Simulation summary

NiHf₂P (space group Amm2) by DFT-PBEsol → intrinsic resistivity at 300 K 53.3 micro-ohm cm
LaNi (space group Cmcm) by DFT-PBEsol → intrinsic resistivity at 300 K 33.8 micro-ohm cm
CoWP₂ (space group P6₃/mmc) by DFT (r2SCAN) → intrinsic resistivity at 300 K 26.2 micro-ohm cm
LaSrH₄ (space group P4/mmm) by DFT (r2SCAN) → intrinsic resistivity at 300 K 34.0 micro-ohm cm
NaLa2Cu2Br2 (space group P-6m2) by DFT-PBEsol → intrinsic resistivity at 300 K 152.3 micro-ohm cm
NiScLu₂C₄ (space group Immm) by DFT-PBEsol → intrinsic resistivity at 300 K 51.6 micro-ohm cm
InCuPt₂ (space group I4/mmm) by DFT-PBEsol → intrinsic resistivity at 300 K 3.6 micro-ohm cm
Ag₂Ca (space group Imma) by DFT (r2SCAN) → intrinsic resistivity at 300 K 7.7 micro-ohm cm
Rh₂Ni₃La (space group Cmmm) by DFT-PBEsol → intrinsic resistivity at 300 K 25.3 micro-ohm cm
GaSc₃N (space group Pm-3m) by DFT (r2SCAN) → intrinsic resistivity at 300 K 22.1 micro-ohm cm
ordered Mg₀.₅Zn₀.₅Rh (space group Fm-3m) by DFT-PBEsol → intrinsic resistivity at 300 K 6.6 micro-ohm cm
ZrSiPo (space group P4/nmm) by DFT-PBEsol → intrinsic resistivity at 300 K 24.2 micro-ohm cm